The (001) surface plane of GdS2 [P21/c, #14] (11.6 Å film) was studied in GGA-PBEsol, where its CBM depth below vacuum equals 3.9 eV.
In substituting for Zn in BaPtZn [P63/mmc] (1 in 12) was studied in r²SCAN, where its substitutional energy equals 0.1 eV.
Within r²SCAN, Sn on the Ti site in gamma-CuTi-type TiAg (1 in 16) is found to have a DOS within ~0.4 eV of EF of 0.523 states/eV per atom.
Within r²SCAN, Cu5O8 [F-43m, #216] (remark: doubtful) is found to have a ΔEf of -0.4 eV/atom.
Within MACE-MPA-0 (machine-learned potential), a neutral B interstitial defect in MoSi [P4/nmm, #129] (32-atom cell, Mo-rich) is found to have a formation enthalpy of 0.6 eV.
Within GGA-PBEsol, the (010) surface plane of HfZr3Nb [P-1, #2] (14.0 Å film) is found to have a surface energy γ of 1.7 J/m^2.
The (001) surface plane of GdFeO3-type BiMnO3 (5.4 Å film) was studied in GGA-PBEsol, where its work function Φ equals 3.7 eV.
A neutral Te vacancy in Mo2Se3Te [R3m] (24-atom cell) was studied in r²SCAN+rVV10, where its mean radial displacement of the defect's first coordination shell (positive outward) equals -0.078 Å and its max. displacement of host atoms equals 0.097 Å.
Within r²SCAN, a neutral Sr monovacancy in Sr2Pd4GeBi3 [P-4m2, #115] (30-atom cell, from the pure elements) is found to have a formation enthalpy of 3.5 eV.
The neutral Te self-interstitial in WMo2VTe8 [P3m1, #156] (36-atom cell) was studied in LDA (remark: doubtful: the moment doesn't fit the electron count, so bands are partly filled on this k-mesh), where its total magnetic moment per cell equals 2.579 μB and its maximum local spin moment equals 0.977 μB.
Within HISS, the (11-20) surface plane of TiCuAl2 [R-3m, #166] (7.1 Å film) is found to have a work function Φ of 3.9 eV.
The (101) surface plane of La4PdZn [P4/mcc, #124] (4.7 Å film) was studied in GGA-PBEsol, where its mean NN distance equals 2.908 Å, its film thickness measured between the outermost atomic centers equals 3.130 Å and its minimum nearest-neighbour distance equals 2.767 Å.
Li on the Hf site in rock-salt HfN (12.5% Li) was studied in M06-SX, where its DOS within ~0.4 eV of EF equals 0.166 states/eV per atom.
Within HSE06, Na2LiRhH6 [Fm-3m, #225] is found to have a computed minimum vertical band gap of 4.700 eV.
Te on the S site (2-fold site) in NaBS2 [R-3c, #167] (1 in 24) was studied in r²SCAN, where its computed largest energy gap near the Fermi level equals 2.745 eV and its computed energy of the lowest unoccupied state relative to the highest occupied state equals 2.745 eV.
Within HISS, the (100) surface plane of CrAu8Ag2 [P-1, #2] (9.8 Å film) (remark: not the ground state) is found to have a work function Φ of 4.8 eV.